Cd2Sn2As3N [C2] | r2SCAN+rVV10 | interfacial adhesion work with MgO(001) computed using r2SCAN+rVV10 0.24 J/m² | r2SCAN+rVV10 interface energy with MgO(001) 1.78 J/m² | wetting ratio Wad/2γ with MgO(001) (r²SCAN+rVV10) 0.16
Y5Si3 [P63/mcm] | r2SCAN+rVV10 | interfacial adhesion work with MgO(001) computed using r2SCAN+rVV10 0.62 J/m² | r2SCAN+rVV10 interface energy with MgO(001) 1.99 J/m² | wetting ratio Wad/2γ with MgO(001) (r²SCAN+rVV10) 0.23